Computed values

According to r2SCAN+rVV10, Pr2Er3Se6 (space group C2/m) (remark: 4f moments left out) has a magnetization M of 0.00 μB per atom.
According to r²SCAN, Ba2As2O7 (space group P-1, triclinic) has an average volume per atom of 16.6 A^3/atom.
According to r²SCAN, orthorhombic In2Mo3O12 (gap: HSE06, wavelength: 589, thickness: 500) has a theoretical E_P at the smallest direct gap of 0.02 eV.
At the r²SCAN level, NbCoB2 (space group Pnma) shows a ΔH_f of -0.60 eV atom⁻¹.
According to an optimally tuned hybrid with spin-orbit coupling, Sr3Al2As4 (space group C2/c, monoclinic) has a theoretical bandgap of 1.98 eV.
According to r²SCAN, LaPt6B2 (space group R-3m, rhombohedral) has a magnetization M of 0.00 μB per atom.
According to r²SCAN, the NbSn (100) surface (space group P213, cubic) has a work function of 4.12 eV.
According to r²SCAN, Ca11Fe2N10 (space group Cm, monoclinic) has an average volume per atom of 17.4 A^3/atom.